| Formula | System | Functional | ²⁵Mg NQCC [MHz] | Integrated spin magnetization in the atom's Voronoi volume [electrons] |
|---|---|---|---|---|
| B1 MgO | interstitial H adjacent to a N-for-O substitution, charge +1, spin 1/2, about Cs symmetry, nucleus: Mg with 1 H at 1.94 Å, 5 O at 1.96 to 2.14 Å and 1 N at 2.29 Å, 2.29 Å from the atom with the most spin, mean of 2 alike | DD-PBE0 on HSE06 geometries | 3.25 | 0.006 |
| α-Al₂O₃ | Mg-for-Al substitution adjacent to a Ga-for-Al substitution, charge +2, spin 3/2, about C1 symmetry, nucleus: Mg with 6 O at 1.89 to 2.22 Å, part of the defect, 3.25 Å from the atom with the most spin | DD-PBE0 on HSE06 geometries | 14.9 | -0.003 |